compound & system & theory & result \\
\hline
aqueous [Cu(OH)(H2O)5]⁺ & octahedral, doublet & B3LYP-D4/C-PCM with 12 explicit outer waters & mean Cu–OH bond distance 1.937 angstrom; mean Cu–O(water) bond distance 2.235 angstrom; average number of solute–outer water hydrogen bonds with the solute as donor 11; average number of HBs accepted from the outer solvating waters 5 \\
aqueous [Cu(OH)4]²⁻ & square planar, doublet & B3LYP-D4/C-PCM with 12 explicit outer waters & mean Cu–OH bond distance 1.966 angstrom; average number of solute–outer water hydrogen bonds with the solute as donor 2.5; average number of HBs accepted from the outer solvating waters 8 \\